| crystal | space group | system | theory | remark | surface energy [J m-2] |
|---|---|---|---|---|---|
| Sr4Ga11Ge12 | Pm-3n | (100) face | r2SCAN meta-GGA | - | 0.80 |
| CsMgBr3 | Pm-3m | (211) surface, another cut | r2SCAN meta-GGA | may be polar | 0.52 |
| Sb2O(SO4)2 | C2 | (10-1) surface | DFT (PBEsol) | perhaps lowered by a distortion | 0.19 |
| AlB2-type titanium diboride | P6/mmm | (10-11) face | r2SCAN meta-GGA | - | 3.24 |
| La3Lu5Pd4 | P4/mmm | (001) face | r2SCAN meta-GGA | - | 0.81 |
| Ba2Sn | C2/m | (100) face | r2SCAN meta-GGA | - | 0.40 |
| Sc2Al5Si | P4/mmm | (112) surface | r²SCAN+rVV10 | - | 1.23 |
| Li2Ti5Mo3O20 | Pnc2 | (001) face | r2SCAN meta-GGA | - | 0.71 |
| MoO | P42/mmc | (201) surface | r²SCAN+U | - | 1.26 |
| GdTa7O19 | P-6c2 | (10-12) surface | r2SCAN meta-GGA | - | 1.29 |
| KHg | P-1 | (10-1) face | r2SCAN meta-GGA | - | 0.23 |
| ErFeC | P42/mmc | (102) face | r2SCAN meta-GGA | - | 1.60 |
| Ba9La2Ti12O36 | Cm | (110) face | r2SCAN meta-GGA | - | 0.98 |
| SnPo | Fm-3m | (331) surface | r²SCAN+rVV10 | - | 0.42 |
| AlTa3N4 | Pm-3m | (111) face | r2SCAN meta-GGA | - | 0.10 |
| BaAg8 | Cmmm | (130) face | r2SCAN meta-GGA | - | 0.74 |
| Ti3MoC4 | Pm-3m | (100) face | r2SCAN meta-GGA | - | 1.54 |
| Ba3SrSc2Ta2O12 | P21/m | (110) face | r2SCAN meta-GGA | - | 1.23 |
| BPH4 | Pmmn | (100) face | r²SCAN+rVV10 | - | 0.10 |
| MoN | Pm-3m | (100) surface | r2SCAN meta-GGA | - | 1.79 |
| CdInGaSnP4 | P222 | (101) face | r²SCAN+rVV10 | may be polar | 0.90 |
| LaPd4Ag | Cmmm | (110) face | r2SCAN meta-GGA | - | 1.33 |
| ZnTiN2 | Pna21 | (110) surface | r2SCAN meta-GGA | - | 1.67 |
| MoB2S4 | R3m | (11-20) face | r²SCAN+rVV10 | - | 1.69 |
| MoI3 (molybdenum triiodide) | Pmmn | (010) face | r²SCAN+rVV10 | - | 0.13 |
| ScBeSi | P63/mmc | (10-13) surface | r²SCAN+rVV10 | - | 2.01 |
| LiAg3 | Pm-3m | (111) surface | r2SCAN meta-GGA | - | 0.83 |
| chalcopyrite cadmium tin arsenide | - | (001) face | r²SCAN+rVV10 | - | 0.75 |
| MgIn | Fd-3m | (110) face | r2SCAN meta-GGA | - | 0.58 |
| In2Sn | P-3m1 | (01-12) surface | r²SCAN+rVV10 | - | 0.52 |
| C2H6B2F2 | P-1 | (001) face | r²SCAN+D4 | - | 0.09 |
| LiNb6Ir | Pm-3 | (211) face | r2SCAN meta-GGA | - | 2.34 |